monoclinic Ni1 S4 Zr2 (Cm, monoclinic), uniaxial strain ε = -3% along [010] by HSE06 -> computed band gap 0.55 eV
orthorhombic Br3 Ca2 Cl4 Cs4 I1 (Amm2, orthorhombic), uniaxial strain ε = +1% along [010] by LAK -> computed band gap 4.77 eV